stishovite (SiO2) was studied in r2SCAN+rVV10, where its net magnetic moment μ equals 0.00 Bohr magnetons per atom.
Within r²SCAN, CaSeO4 in Ima2, orthorhombic is found to have a net magnetic moment μ of 0.00 Bohr magnetons per atom.